First-principles data

Within DFT (r2SCAN), atomic Si adsorbed on the Pd/Si-terminated (10-10) facet of Pd2Si (structure type Fe2P) (bulk-terminated, minimum-surface-energy termination) (remark: not checked against measurements; the crystal distorts easily, so it may depend on the cell) is found to have a magnitude of the imaginary frequency at the saddle point, along [001] of 1.3 THz.